Computed values

tetragonal Ni₅SiZn₄ (P4/mmm)
functional: PET-OMat-S (machine-learned potential)
remark: without LO-TO splitting
highest zone-center phonon frequency: 343 cm⁻¹

niobium ditelluride, ultrathin sheet
functional: r2SCAN
remark: doubtful
density of states within about 0.2 eV of the Fermi level: 0.734 states/eV per atom

MoW2 (P-3m1)
functional: PBEsol
resistivity times mean free path, ρλ (in the basal plane): 7.427 10⁻¹⁶ Ω m²
resistivity times mean free path, ρλ (along c): 7.399 10⁻¹⁶ Ω m²

Sb₂Se₂Te, ultrathin sheet
functional: PBEsol
remark: doubtful
ionization potential: 5.47 eV

MoSeTe, sheet, +3% biaxial strain in its plane
functional: HSE06@PBE
remark: doubtful
ionization potential: 5.65 eV

trigonal Ge₇SiSn₄ (P3m1), -1.6% biaxial strain in the (0001) plane
functional: LDA
density of states within about 0.4 eV of the Fermi level: 0.155 states/eV per atom
mean in-plane stress, positive in tension: -2.262 GPa

rhombohedral AlGaP₂ (R3m), -3.6% biaxial strain in the (0001) plane, other dimensions held
functional: PBEsol
energy relative to the unstrained cell: 38.58 meV/atom
mean in-plane stress, positive in tension: -8.979 GPa

trigonal C₂SiTa (P3m1), +3% biaxial strain in the (0001) plane, other dimensions held
functional: PET-OMat-S (machine-learned potential)
energy relative to the unstrained cell: 29.68 meV/atom
mean in-plane stress, positive in tension: 11.90 GPa

SrTiO3 (Pm-3m), on the lattice of SrHfO3
functional: PBE
bulk modulus: 83 GPa
measured: unstrained SrTiO3 (tausonite, Pm-3m): bulk modulus = 176 GPa (powder, isothermal, static compression)

monoclinic AsNb₄P₃ (C2)
functional: PBE
shortest distance from Nb to its first shell of neighbours: 2.532 Å
longest distance from Nb to its first shell of neighbours: 2.597 Å

fcc gold
functional: PBEsol
density of states within about 0.2 eV of the Fermi level: 0.277 states/eV per atom
mean Fermi velocity: 13.72 10⁵ m/s

cubic GeIn₃ (Fm-3m)
functional: MS2
remark: doubtful: it includes the strain energy of another functional's geometry
formation energy: 0.11 eV per atom

trigonal S₄SnTi (P-3m1), on the lattice of HfSnS4
functional: LDA (VWN)
calculated band gap: 0.35 eV

tetragonal Se₅TaV (I4mm)
functional: PBE
density of states within about 0.2 eV of the Fermi level: 0.571 states/eV per atom
spin polarisation near the Fermi level: 34.78 %
largest spin moment on one atom: 0.808 μB

trigonal Hg₂SSe (P3m1), +1% uniaxial strain along [0001]
functional: PET-MAD-S 1.6 (machine-learned potential)
volume: 28.1 Å³ per atom

trigonal Ga₈S₃Se₅ (P3m1)
functional: HSE06@PBE
calculated smallest direct gap: 1.910 eV

Ni3O4 (Fd-3m)
functional: PET-OMAD-S (machine-learned potential)
bulk modulus: 221 GPa

Hf2ZrRuN4 (Pmmm), +1.6% biaxial strain in the (001) plane
functional: PET-MAD-S 1.6 (machine-learned potential)
energy relative to the unstrained cell: 7.653 meV/atom
mean in-plane stress, positive in tension: 6.728 GPa

trigonal Ge₂PbSi (P3m1), at 3 GPa
functional: PBE
calculated band gap: 0.00 eV

TaW4Nb3 (Cmmm), +4.5% shear strain between [001] and [010]
functional: PBEsol
density of states within about 0.2 eV of the Fermi level: 0.665 states/eV per atom
energy relative to the unstrained cell: 11.88 meV/atom
shear stress: 5.069 GPa

hcp Ru (P63/mmc), -1.5% biaxial strain in the (10-10) plane
functional: PET-OMAD-S (machine-learned potential)
energy relative to the unstrained cell: 13.60 meV/atom
mean in-plane stress, positive in tension: -11.29 GPa

tetragonal Ba₂ISb (P4/mmm)
functional: PBE
formation energy: -1.36 eV per atom

HfZr2SiO8 (Cmm2)
functional: MACE-MPA-0 (machine-learned potential)
formation energy: -3.27 eV per atom

monoclinic AgIrPt₂ (C2/m)
functional: PBEsol
volume: 15.1 Å³ per atom